Calculated properties

CoNiPd14 (space group Amm2) / r2SCAN / Co 3d projected DOS at the Fermi level (states/eV per Co atom) 0.84 / Ni 3d projected DOS at the Fermi level (states/eV per Ni atom) 0.94 / Pd 4d projected DOS at the Fermi level (states/eV per Pd atom) 0.99
V$_{2}$CsOS$_{2}$ (space group No. 123) / r2SCAN / V–O nearest-neighbor distance 1.98 angstrom / V–S nearest-neighbor distance 2.54 angstrom / Cs–S nearest-neighbor distance 3.57 angstrom